1. Ti₃NbO₆ in R3: r²SCAN bulk elastic modulus 225 GPa